{"formula": "SrBiSe2F", "case": "bismuth-site titanium in a sheet, 1 in 4", "xc": "DFT-PBEsol", "remark": "doubtful", "E_vac − EF [eV]": 4.3}
{"formula": "tetragonal Y5CuGa4(110) surface", "sg": "P4/mmm", "case": "9.8 Å film", "xc": "r2SCAN+SOC", "E_vac − EF [eV]": 3.4}